Calculated properties

alpha-aluminum(III) oxide in R3̄c, #167, pair made of Ca substituting for Al and a H interstitial (Ca_Al–Hᵢ), charge 0, C1 symmetry, atom: the defect's H, with 1 O as neighbours / r2SCAN / H···A distance (A = nearest acceptor faced by O–H, here O): 1.82 Å / R(O···O) to the nearest acceptor faced by the O–H group: 2.57 Å / ∠O–H···O (nearest acceptor faced by O–H): 130 °
rutile SnO2 in P42/mnm, In on Sn's site next to interstitial H, charge 0, C1 symmetry, atom: the defect's H, with 1 O as neighbours / r2SCAN / H···A distance (A = nearest acceptor faced by O–H, here O): 2.07 Å / R(O···O) to the nearest acceptor faced by the O–H group: 3.04 Å / ∠O–H···O (nearest acceptor faced by O–H): 168 °
hafnium zirconate (HfZrO₄) in Pc, #7, pair made of Ga substituting for Hf and a H interstitial (Ga_Hf–Hᵢ), polar orthorhombic phase, Hf and Zr in alternate (001) planes, charge 0, C1 symmetry, atom: the defect's H, with 1 O, 1 Zr and 1 Hf as neighbours / r2SCAN / H···A distance (A = nearest acceptor faced by O–H, here O): 1.86 Å / R(O···O) to the nearest acceptor faced by the O–H group: 2.75 Å / ∠O–H···O (nearest acceptor faced by O–H): 150 °
InGaZnO4 in P2/m, N on O's site next to interstitial H, Ga and Zn ordered in rows, charge 0, Cs symmetry / HSE06 at r²SCAN's lattice / H···O distance from the defect H atom to the nearest acceptor it points toward: 2.054 Å / N-H bond distance at the defect site: 1.012 Å